First-principles data

G₀W₀@r²SCAN run on beta-Li2O3Ti (C2/c) finished: least direct gap by G0W0 from r2SCAN = 5.53 eV, excess of the least direct gap over the band gap by G0W0 from r2SCAN = 0.19 eV
the RPA on formation and cohesion (on PBEsol's orbitals) run on Ca3HgTl (I4mm) finished: formation energy by the RPA = -0.41 eV per atom, cohesive energy by the RPA = 1.81 eV per atom